Formula, Symmetry, System, Functional, Remark, Energy of formation [eV]
BaSb, "P-62m, no. 189", "neutral point defect Va_Sb (site 1 of 2), in the barium-rich limit, using a cell of 36 atoms", HSE06, doubtful: it includes the strain energy of another functional's geometry, -0.57
Rh2Ta3V3, "R32, no. 155", "neutral point defect Va_Ta, 32-atom cell, chemical potentials of the pure elements", PET-MAD-S 1.6 (machine-learned potential), -, 3.47
Ge3Si, "Pmc2_1, no. 26", "neutral point defect Va_Si, in the germanium-rich limit, using a cell of 32 atoms", HSE06, doubtful: it includes the strain energy of another functional's geometry, 3.28
Nb5Si4, P63/mcm, "neutral Si vacancy (8-fold site), 36-atom cell, Nb-rich", r²SCAN, -, -1.46
Co5NiSe8, I-4m2, "neutral Co vacancy (6-fold site), 28-atom cell, from the pure elements", GGA-PBEsol, -, 1.63
AuNi2Sn2, "P3m1, no. 156", "neutral point defect Ni_Au, 30-atom cell, chemical potentials of the pure elements", SevenNet-l3i5 (machine-learned potential), -, -0.24
InPY2, "R-3m, no. 166", "neutral point defect Va_P, 28-atom cell, chemical potentials of the pure elements", PET-OMat-S (machine-learned potential), -, 3.81
B8Co7Ni, "Pm, no. 6", "neutral point defect Va_B (site 3 of 8), 32-atom cell, chemical potentials of the pure elements", r2SCAN+rVV10, -, 1.23
AsLa8S3Te4, "R-3m, no. 166", "neutral point defect As_i, 32-atom cell, chemical potentials of the pure elements", HSE06, doubtful: it includes the strain energy of another functional's geometry, 2.08
NaAuSe2, P21/c, "neutral O interstitial, 32-atom cell, from the pure elements", GGA-PBEsol, -, -0.88
Al3CeNi2, "P6/mmm, no. 191", "neutral point defect Ce_Ni, 36-atom cell, chemical potentials of the pure elements", HSE06, doubtful: it includes the strain energy of another functional's geometry, 3.51
MoN (molybdenum mononitride), "P6_3/mmc, no. 194", "neutral point defect Va_Mo (site 1 of 2), in the nitrogen-rich limit, using a cell of 32 atoms", GGA-PBEsol, -, 0.25
Ag2CaSe4Te, "Imma, no. 74", "neutral point defect Te_Ca, 32-atom cell, chemical potentials of the pure elements", LDA, doubtful: it includes the strain energy of another functional's geometry, 3.49
IrLa2Pt3Sn4, "C222, no. 21", "neutral point defect Va_Sn (site 1 of 3), 30-atom cell, chemical potentials of the pure elements", r2SCAN+SOC, doubtful: it includes the strain energy of another functional's geometry, 2.03
LaMg2Si2, "P4/mmm, no. 123", "neutral point defect Va_Si, 40-atom cell, chemical potentials of the pure elements", MACE-MPA-0 (machine-learned potential), -, 1.38
Cd2MgSe3, "Cm, no. 8", "neutral point defect Mg_i, 24-atom cell, chemical potentials of the pure elements", r2SCAN+rVV10, -, 1.42
Hf3NbC2Si2, P3m1, "neutral Nb-on-Hf antisite (site 1 of 3), 32-atom cell, from the pure elements", HSE06, doubtful: it includes the strain energy of another functional's geometry, 0.29
SnGe9Si6, R3m, "neutral Si vacancy (site 1 of 6), 48-atom cell, from the pure elements", vdW-DF2, doubtful: it includes the strain energy of another functional's geometry, 1.25
InGa2Al2P5, Cm, "neutral P vacancy (next to 1 Al, 1 Ga and 2 In), 30-atom cell, from the pure elements", GGA-PBEsol, -, 2.77
Ge2SiTi6, "P31m, no. 157", "neutral point defect Va_Ge, 54-atom cell, chemical potentials of the pure elements", r²SCAN, -, 3.85
FePtPd2Ni12, Pmm2, "neutral Pt-on-Ni antisite (site 4 of 8), 32-atom cell, from the pure elements", GGA-PBEsol, -, -0.04
GaIn4Se2Te3, "C2/m, no. 12", "neutral point defect Ga_In (site 1 of 2), 30-atom cell, chemical potentials of the pure elements", LDA, doubtful: it includes the strain energy of another functional's geometry, 0.34
As3Ca2Cu4Ge, "P-4m2, no. 115", "neutral point defect Va_As (5-fold site), 30-atom cell, chemical potentials of the pure elements", PET-OMAD-S (machine-learned potential), -, 2.64
Au3BiInSn, "R3, no. 146", "neutral point defect Va_Sn, 24-atom cell, chemical potentials of the pure elements", HSE06, doubtful: it includes the strain energy of another functional's geometry, 0.28